Computed values

Q: What does r2SCAN meta-GGA give for the (001) surface of tetragonal BaO2 (I4/mmm) (10.3 Å film)?
A: The CBM depth below vacuum is 1.75 eV.

Task: estimate the GGA-PBE result for the (0001) surface plane of β-Ge₃N₄ (7.8 Å thick layer).
Answer: CBM depth below vacuum 5.31 eV

Task: estimate the GGA-PBE result for the (112̄0) surface plane of CdBeSeTe (P3m1) (8.3 Å thick layer).
Answer: CBM depth below vacuum 3.80 eV

Q: What does PBE0@PBE give for the (010) surface plane of GeSiO₄ (Cmmm) (9.3 Å thick layer)?
A: The CBM depth below vacuum is 4.80 eV.

In the lab, ZrO2 (phase not stated) shows an electron affinity of 2.4 eV.
Task: estimate the DFT-LDA result for the (010) surface plane of ZrO₂ (Pca2₁) (10.1 Å thick layer).
Answer: CBM depth below vacuum 3.94 eV

Task: estimate the AM05 result for the (001) surface plane of open-framework Si (Si24) (Cmcm) (19.1 Å film with H-terminated surfaces).
Answer: CBM depth below vacuum 3.78 eV

Task: estimate the GGA-PBEsol result for the (112̄0) surface plane of MgCdZn₂S₄ (P3m1) (9.8 Å thick layer).
Answer: CBM depth below vacuum 3.73 eV

Measurements on SiO2 (phase not stated) find an electron affinity of 0.9 eV.
Q: What does HSE06@PBE give for the (100) surface plane of SiO₂ (I4₁/amd) (3.5 Å thick layer)?
A: The CBM depth below vacuum is 2.52 eV.